Computed values

[HSE12] MgPtSn (space group F-43m) (remark: without LO-TO splitting): highest Γ-point phonon frequency = 242 1/cm